{"compound": "SiGeTe2I2", "space_group": "P-1", "method": "LDA", "remark": "doubtful: it includes the strain energy of another functional's geometry", "ΔH_mix relative to SiTeI (C2/m) and GeTeI (C2/m) [meV atom⁻¹]": 1.365}